{"formula": "ordered Hf0.25Zr0.75O2", "sg": "Amm2", "case": "+1.5% isotropic strain within the (001) plane", "xc": "r2SCAN", "computed minimum direct band gap [eV]": 4.502}
{"formula": "ZrAl2SrO6", "sg": "P4/mmm", "xc": "GW (G0W0 from PBE)", "computed E_gap [eV]": 3.1}